formula	space group	case	method	result
Pt$_{2}$IrNiSi$_{4}$ (platinum iridium nickel silicide)	Pm, No. 6	-	LAK	theoretical bandgap energy 0.00 eV
In2Si2O7	Fd-3m	-	DFT-PBEsol	CBM effective mass 0.27 mₑ
Sr$_{3}$HfFeRuO$_{9}$	P3m1, No. 156	-	DFT-PBEsol	E$_{f}$ -2.48 eV/atom
Ba2Mg2Sb2O	I4/mmm	-	N12	lowest q = 0 optical phonon frequency ν$_{opt}$ (minus sign if imaginary) -114.7 cm⁻¹
InNbP$_{2}$O$_{8}$	C2/m, No. 12	at 9 GPa	DFT-HSE06	theoretical smallest direct gap 1.614 eV; optical transition energy (median) 7.053 eV
Cd$_{5}$HgS$_{5}$Te	P3m1, No. 156	at 8 GPa	SevenNet-0+D3(BJ) (machine-learned potential)	cell volume per atom 23.9 Å³/atom
intermetallic WIrCo$_{2}$	Cmcm, No. 63	(010) in-plane biaxial strain of -0.8%	DFT-r2SCAN	DOS within ~0.2 eV of E$_{F}$ 0.484 states/eV per atom; electron spin polarization in an energy window around E$_{F}$ 9.07 %; largest single-site spin moment (m$_{max}$) 0.889 Bohr magnetons
BaPb$_{4}$Se$_{5}$ (barium lead selenide)	Immm, No. 71	-	sX-LDA	theoretical bandgap energy 1.28 eV
intermetallic Ag$_{5}$Cu$_{3}$	I4mm, No. 107	-1% axial strain in the [100] direction	EAM (force field)	cell volume per atom 15.1 Å³/atom
Mg$_{3}$La$_{2}$O$_{6}$ (magnesium lanthanum oxide)	R3m, No. 160	-	SevenNet-l3i5 (machine-learned potential)	lowest q = 0 optical phonon frequency ν$_{opt}$ (minus sign if imaginary) 50.41 cm⁻¹
intermetallic Hf$_{2}$V$_{3}$Rh	R$\bar{3}$m, No. 166	-	SevenNet-0 (machine-learned potential)	E$_{f}$ -0.31 eV/atom
intermetallic W$_{2}$Ru$_{4}$IrPt	C2, No. 5	C2 site ordering	DFT-PBEsol	DOS within ~0.4 eV of E$_{F}$ 0.552 states/eV per atom; relative energy E$_{rel}$ (reference: Amm2 ordering) -2.545 meV per atom